| Formula | Space group | Case | Method | Maximum minus minimum axial CTE (300–1200 K, uMLIP MD) [10⁻⁶/K] |
|---|---|---|---|---|
| YPd2Si2 | I4/mmm | temperature: 1200 | PET-MAD | 23.8 |
| Y4CoGa12 | Im-3m | temperature: 1200 | PET-MAD | 0.0 |
| Zr2Zn2In | Cmmm | temperature: 1200 | PET-MAD | 7.5 |